GaN, Ir substituting for Ga, spin magnetic moments of 0 and 1 μB in charge states +2 and +1, respectively by HSE06 (remark: from an extrapolated curve; such barriers missed their lab check, and real ones can be far lower) → classical electron-capture energy barrier from the crossing of the configuration-coordinate curves, initial charge +2 0.57 eV